Simulation summary

r2SCAN predicts that the (0001) surface of Ta₂Be₁₇ in R3̄m has a γ_surf of 2.6 J/m².
r2SCAN gives Zr₂Ni₂Cu₅ in C2/m a ΔEf of -0.2 eV per atom.
an optimally tuned hybrid (PBE-based, with a spin-orbit correction) predicts that CuAl₂PN₄ in Pnma has a calculated direct–fundamental bandgap difference (optimally tuned hybrid functional) of 0.54 eV.
r2SCAN gives TiFeIr2 in Fm-3m a ΔEf of -0.6 eV per atom.